First-principles data

At the AM05 level, La<sub>2</sub>AsSe (P4/mmm) shows a mean atomic volume of 28.2 Å3/atom.
At the M08-HX level, Hg<sub>2</sub>Cd<sub>3</sub>Te<sub>5</sub> (R3m) shows a theoretical smallest direct gap of 3.025 eV.